Crystal & Space group & Case & Functional & Remark & Result \\
\hline
Mo$_{2}$As$_{3}$ & C2/m, monoclinic & -0.8% biaxial strain in the (001) plane & DFT-HSE06 & - & density of states within about 0.2 eV of the Fermi level 0.256 states/eV per atom \\
Ca$_{3}$Mn$_{2}$N$_{4}$ & C2/m, monoclinic & spins ferromagnetic & DFT-PBEsol & doubtful & lattice constant c 8.201 Å \\
ScAl$_{6}$GaN$_{8}$ & P3m1, trigonal & +2.4% uniaxial strain along [0001] & PBEsol+SOC & - & theoretical band gap 2.46 eV \\
CuSiO$_{3}$ (copper metasilicate) & Pmma, orthorhombic & -0.8% biaxial strain in the (001) plane & PBE0 & not the ground state & net magnetic moment 0.20 μB per atom \\